Computed values

Y₂ZrZn₃ intermetallic (space group P3̄m1, no. 164), (101̄0)-oriented surface, 16.8 Å slab
functional: r²SCAN
average DOS within approximately ±0.2 eV of the Fermi level: 0.920 states/eV per atom

Pd₄Ge (palladium germanide) (space group Cmmm, no. 65), (100)-oriented surface, 6.0 Å slab
functional: mBEEF
remark: doubtful: it includes the strain energy of another functional's geometry
surface energy per unit area: 1.25 J/m^2